First-principles data

Na2CdGeSe4 (I-4); PET-MAD-S 1.6 (machine-learned potential); heat of formation: -0.85 eV atom⁻¹
monoclinic Ag2La3LiO6 (C2/m, #12); r²SCAN; mass density: 5.350 g/cm³; mean nearest-neighbour (NN) spacing: 2.079 Å; unit-cell parameter a: 6.599 Å; b-axis lattice constant: 11.43 Å; c lattice constant: 6.440 Å; lattice parameter β (conventional cell): 110.0 degrees
MgHg2ZnS4 (P3m1); PBEsol; bulk elastic modulus: 62 GPa
BeTe (Cmc21); PET-OMAD-S (machine-learned potential); ΘD (elastic): 329.5 K
NiCo2Si3 (P4/mmm); PET-OMAD-S (machine-learned potential); softest optical mode frequency at q = 0 (negative if unstable): 103.1 1/cm
tetragonal Nb4SSe3Ti4 (I4mm, #107); vdW-DF-cx; DOS near EF (about ±0.4 eV): 0.664 states/eV per atom
tetragonal AgCuHgSnTe4 (I-4, #82); HSE12s; calculated electronic band gap: 0.34 eV
orthorhombic PtTe5 (Cmmm, #65), under 4.5 GPa; optB88-vdW (remark: without LO-TO splitting); highest-frequency Γ mode without LO–TO splitting: 160 1/cm
PtNiSi2 (Pmc21), on the lattice of CoNiSi2; PBEsol; intrinsic resistivity at 300 K: 15.8 μΩ cm
monoclinic GeSi (P21, #4), -1% [100] uniaxial strain; r²SCAN; distance from germanium to the furthest atom in its first coordination sphere: 2.474 Å; average Poisson strain: 0.166 %
PdSeO4 (C2/c); PBEsol; total (electronic + ionic) dielectric constant: 6.3
LaYRh2 (Pm); PBEsol; calculated electronic band gap: 0.00 eV
tetragonal Ba4Ge4MgZn3 (I-42m, #121); PET-OMat-S (machine-learned potential) (remark: without LO-TO splitting); highest-frequency Γ mode without LO–TO splitting: 248 1/cm
rhombohedral F6FeRb (R-3m, #166); LDA (remark: doubtful: it includes the strain energy of another functional's geometry); heat of formation: -2.28 eV atom⁻¹
rhombohedral AlB2GaN4 (R3m, #160), biaxially strained by +1% in the (0001) plane; LAK; strain energy Es: 2.315 meV atom⁻¹; average in-plane stress (σxx + σyy)/2 (tensile > 0): 5.416 GPa
orthorhombic Cs2Fe4SSe3 (Amm2, #38); PBEsol; heat of formation: -0.60 eV atom⁻¹
tetragonal CaRuSi2 (P4/mmm, #123); PET-OMAD-S (machine-learned potential); Voigt–Reuss–Hill shear modulus: 61.63 GPa; VRH-averaged elastic modulus E: 156.2 GPa; elastic constant C11: 178.0 GPa; elastic constant C12: 64.96 GPa; elastic constant C13: 86.86 GPa; elastic constant C33: 176.0 GPa
Ba2HfTiRh2As4 (C222); PBEsol; mean atomic volume: 22.0 A^3/atom
orthorhombic CGe3Si2Sn2 (Amm2, #38), under 2 GPa; r²SCAN; distance from germanium to the furthest atom in its first coordination sphere: 2.578 Å; volume strain εV: -2.452 %
rhombohedral MoPt3 (R-3m, #166); PBEsol; heat of formation: -0.18 eV atom⁻¹
BaZn (Cmcm); PBEsol; intrinsic resistivity at 300 K: 87.3 μΩ cm
NaAlAsH (P63mc); CAM-B3LYP; bulk elastic modulus: 39 GPa
monoclinic GeMg2O8Si2 (C2, #5); LDA; calculated electronic band gap: 4.14 eV
rhombohedral AgBiI6Li2 (R3, #146); r²SCAN; calculated electronic band gap: 2.92 eV